DFT results

With r2SCAN+rVV10, we obtain for KTi6Nb3Pb3Sn2 (space group C2/m) a density of 7.49 g/cm³, an energy above competing phases of 45 meV/atom, a cohesive energy of 4.72 eV/atom and a states at Fermi level of 0.88 per eV per atom.
With DFT-r2SCAN, we obtain for Ta2MoN3 (space group P-62m) a density of 13.10 g/cm³, an energy above competing phases of 66 meV/atom, a cohesive energy of 7.01 eV/atom and a states at Fermi level of 0.47 per eV per atom.